DFT results

With optB88-vdW//r2SCAN+rVV10, we obtain for the reaction O-H* + SnCl4 → O-SnCl3* + HCl on a-SiO2 with an OH site density of 4.1 sites/nm² (cell footprint 1.45 nm²) (remark: r2SCAN+rVV10 missed its lab check on barriers; a lower path may exist; one patch of a glass that a learned potential made; the slab has a lower form) a transition-state energy relative to the adsorbed state of 0.89 eV and a transition-state level, with the zero of energy at the separated reactants of 0.02 eV.